Calculated properties

Calculations on the (100) surface plane of Fe2Zr2CSi2 [C2/m, #12] (film thickness 7.9 Å) with DFT-PBEsol yield a magnetic moment of 0.3 Bohr magnetons per atom.
Calculations on Zr2O2TeS [Imma] with HSE06+D3 yield an average volume per atom of 18 Å³ per atom.
Calculations on a neutral Si vacancy (site 4 of 6) in Ge3Si6C [Imm2] (50-atom cell) with DFT-HSE06 (remark: doubtful: the average over energy may be far from the value at the Fermi level itself, and can even change the other way) yield a density of states within about 0.4 eV of the Fermi energy of 0.023 states/eV per atom.
Calculations on iodine on the tellurium site (next to 2 Hg and 2 Mg) in MgHg2Te3 [Cm, #8] (substitution level 1/18) with DFT-PBEsol (remark: doubtful) yield a substitution energy of 0.0 eV.